DFT results

formula	system	method	remark	reaction enthalpy at 298 K [eV]
reaction Ni(tmeda)Cl2(g) + Si3H8(g) → NiSi2(s) + tmeda(g) + SiCl2(g) + 4 H2(g)	tmeda: tetramethylethylenediamine	CCSD(T) with measured sublimation enthalpies and rev-vdW-DF2's formation energy of the solid	-	-0.42
reaction Ir(EtCp)(chd)(g) + 9/4 CH3OH(g) → Ir(s) + 13/2 C2H4(g) + 9/4 CO(g)	chd: 1,3-cyclohexadiene	ωB97M(2) with measured sublimation enthalpies	the same calculation in ωB97M-V missed its lab check	4.60
reaction MoO2F2(g) + 2 NH3(g) → Mo(s) + N2(g) + 2 H2O(g) + 2 HF(g)	-	ωB97M(2) with measured sublimation enthalpies	the same calculation in ωB97M-V missed its lab check	0.70
reaction 1/3 Ru3(CO)12(g) + 4 O3(g) → Ru(s) + 4 CO2(g) + 4 O2(g)	-	ωB97M-V with measured sublimation enthalpies	this method missed its lab check	-17.74
reaction NbCp(CO)4(g) + 2 SiHCl3(g) + 17/6 H2(g) → NbSi2(s) + 5/3 CH3CCH(g) + 4 CO(g) + 6 HCl(g)	-	ωB97M-V with measured sublimation enthalpies and rev-vdW-DF2's formation energy of the solid	this method missed its lab check	6.68
reaction 2 Ni(EtCp)2(g) + 4 SiHCl3(g) → Ni2Si(s) + 4 EtCpH(g) + 3 SiCl4(g)	EtCpH: 1-ethylcyclopentadiene	ωB97M(2) with measured sublimation enthalpies and rev-vdW-DF2's formation energy of the solid	the same calculation in ωB97M-V missed its lab check	-1.27
the reaction Al(C2H5)3(g) + Rh(CH2CHCH2)(CO)2(g) → RhAl(s) + CH3CHCH2(g) + 3 C2H4(g) + 2 CO(g) + H2(g)	-	ωB97M-V with measured sublimation enthalpies and rev-vdW-DF2's formation energy of the solid	this method missed its lab check	-0.06
the reaction Pt(CH3)3Cp(g) + SiH3CH3(g) → PtSi(s) + CpH(g) + 2 C2H4(g) + 3 H2(g)	-	CCSD(T) with measured sublimation enthalpies and rev-vdW-DF2's formation energy of the solid	-	-0.90
reaction TaCp(CO)4(g) + 2 SiHCl3(g) + 9/2 H2(g) → TaSi2(s) + 5/2 C2H4(g) + 4 CO(g) + 6 HCl(g)	-	ωB97M-V with measured sublimation enthalpies and rev-vdW-DF2's formation energy of the solid	this method missed its lab check	5.14
the reaction 2 Ru(dmbd)(CO)3(g) + 6 SiH3Cl(g) → Ru2Si3(s) + 3 SiCl2(g) + 6 C2H2(g) + 6 CO(g) + 13 H2(g)	dmbd: 2,3-dimethylbutadiene	ωB97M(2) with measured sublimation enthalpies and rev-vdW-DF2's formation energy of the solid	the same calculation in ωB97M-V missed its lab check	19.12
reaction Ti(CH3)2Cp2(g) + 2 SiH2I2(g) → TiSi2(s) + 12/5 CpH(g) + 4/5 H2(g) + 4 HI(g)	-	ωB97M-V with measured sublimation enthalpies and rev-vdW-DF2's formation energy of the solid	this method missed its lab check	2.87
reaction Rh(MeCp)(chd)(g) + 24 H2O(g) → Rh(s) + 12 CO2(g) + 63/2 H2(g)	chd: 1,3-cyclohexadiene	ωB97M-V with measured sublimation enthalpies	this method missed its lab check	9.40